First-principles data

Calculations on Ag3Pt (Pm-3m, no. 221) (+1.5% equibiaxial strain in (001)) with EAM (force field) (remark: without LO-TO splitting) yield a highest-frequency Γ mode without LO–TO splitting of 191 1/cm.
Calculations on Cd2MgSe4Zn (Amm2, no. 38) ([100] axis strained uniaxially by -3.6%) with DFT (PBEsol) (remark: without LO-TO splitting) yield a highest-frequency Γ mode without LO–TO splitting of 295 1/cm.